DFT results

DFT (r2SCAN) gives a defect pair of substitutional phosphorus on the silicon site and a carbon vacancy defect in 4H-SiC a ΔE relative to the closest pair (lowest found, q = +1, d = 3.61 Å) of 1.14 eV and a ΔE relative to the closest pair (lowest found, q = +1, d = 3.62 Å) of 1.10 eV.
DFT (r2SCAN) gives a defect pair of substitutional carbon on the oxygen site and substitutional titanium on the zirconium site in monoclinic ZrO$_{2}$ a ΔE relative to the closest pair (lowest found, q = -2, d = 3.88 Å) of 0.41 eV, a ΔE relative to the closest pair (lowest found, q = -2, d = 4.05 Å) of 0.52 eV, a ΔE relative to the closest pair (lowest found, q = -2, d = 4.27 Å) of 0.47 eV, a ΔE relative to the closest pair (lowest found, q = -2, d = 4.4 Å) of 0.51 eV, a ΔE relative to the closest pair (lowest found, q = -2, d = 4.47 Å) of 0.47 eV and a ΔE relative to the closest pair (lowest found, q = -2, d = 4.52 Å) of 0.30 eV.